First-principles data

- MnMg₃₀CuO₃₂ (P4/mmm, tetragonal), temperature: 300: Boltzmann equation in r2SCAN+U (remark: without scattering by spins) Tr(κ_ph)/3 at 300 K from the phonon Boltzmann equation at the r2SCAN+U level 21.09 W m⁻¹ K⁻¹, smallest eigenvalue of the κ_lat tensor (r2SCAN+U, T = 300 K) 20.5 W m⁻¹ K⁻¹, r2SCAN+U Boltzmann-transport phonon thermal conductivity anisotropy factor (highest/lowest direction) at T = 300 K 1.04
- Ni₂MgF₆ (P4₂/mnm, tetragonal), temperature: 300: Boltzmann equation in r2SCAN+U (remark: without scattering by spins) Tr(κ_ph)/3 at 300 K from the phonon Boltzmann equation at the r2SCAN+U level 14.18 W m⁻¹ K⁻¹, smallest eigenvalue of the κ_lat tensor (r2SCAN+U, T = 300 K) 12.56 W m⁻¹ K⁻¹, maximum-to-minimum directional phonon thermal conductivity ratio at 300 K from r²SCAN+U 1.38